Computed values

Within HSE06 hybrid DFT, a (11-20)-cut slab of RuCo2PtAl4 (slab thickness ca. 8 Å, Miller indices {110} in the underlying cubic lattice, Ge substitution at the outermost Al positions) is found to have a computed band gap of 0.00 eV.